With DFT (PBEsol), we obtain for an isolated sheet of W2N3 (ditungsten trinitride) an average DOS within approximately ±0.4 eV of the Fermi level of 0.395 states/eV per atom.
With v2-sregTM, we obtain for a neutral scandium vacancy (11-fold site) in Sc5Sn2Sb (I4/mcm, tetragonal) (32-atom cell) (remark: doubtful: the average over energy may be far from the value at the Fermi level itself, and can even change the other way) an average DOS within approximately ±0.4 eV of the Fermi level of 1.081 states/eV per atom.
Calculations on Sn2Ge5C (Pm, monoclinic) with DFT (PBEsol) yield an average DOS within approximately ±0.4 eV of the Fermi level of 0.188 states/eV per atom.
Calculations on a neutral molybdenum vacancy (site 1 of 2) in Ti3Mo2Al2C3 (R3m, rhombohedral) (40-atom cell) with r2SCAN meta-GGA yield an average DOS within approximately ±0.4 eV of the Fermi level of 0.415 states/eV per atom.
With BEEF-vdW, we obtain for lithium at the aluminum position in Cu2Sb-type manganese aluminum germanide (1 in 8) an average DOS within approximately ±0.4 eV of the Fermi level of 0.370 states/eV per atom, a DOS spin polarization near EF of 5.00 %, a net spin magnetisation per cell of 15.97 μB and a largest atomic spin magnetic moment of 2.117 μB.
With HISS, we obtain for Au3InBi2 (C2/m, monoclinic) (remark: doubtful) an average DOS within approximately ±0.4 eV of the Fermi level of 0.263 states/eV per atom.
Calculations on Sn substituting for Ga in FeRhCoGa (F-43m) (1 in 8) with DFT (PBEsol) (remark: doubtful: the average over energy may be far from the value at the Fermi level itself, and can even change the other way) yield an average DOS within approximately ±0.4 eV of the Fermi level of 0.909 states/eV per atom and a DOS spin polarization near EF of -57.11 %.
Calculations on V6CoPd (Pm-3, cubic) with r2SCAN meta-GGA yield an average DOS within approximately ±0.4 eV of the Fermi level of 1.189 states/eV per atom.
With DFT-LDA, we obtain for Heusler VCo2Ga an average DOS within approximately ±0.4 eV of the Fermi level of 0.999 states/eV per atom and a DOS spin polarization near EF of 19.14 %.
With DFT (PBEsol), we obtain for a neutral ruthenium vacancy in Sc3RuAg2 (P4/mmm, tetragonal) (24-atom cell) an average DOS within approximately ±0.4 eV of the Fermi level of 0.825 states/eV per atom.
Calculations on lead at the copper position in CuO (copper(II) oxide) (P42/mmc, tetragonal) (25% Pb) with v2-sregTM yield an average DOS within approximately ±0.4 eV of the Fermi level of 0.435 states/eV per atom.
Calculations on chromium at the titanium position in ZrTiMoCu (F-43m, cubic) (1 in 8) with BEEF-vdW yield an average DOS within approximately ±0.4 eV of the Fermi level of 0.810 states/eV per atom, a DOS spin polarization near EF of 6.20 % and a largest atomic spin magnetic moment of 2.337 μB.